According to LDA (VWN), Pt1 Se4 Ti1 in P-3m1, no. 164 ((0001) plane strained biaxially by +2%) has a DOS within ~0.2 eV of E_F of 0.328 states/eV per atom. At the LAK level, In1 La1 Rh2 Sb1 in I4mm, no. 107 shows a DOS within ~0.2 eV of E_F of 0.570 states/eV per atom.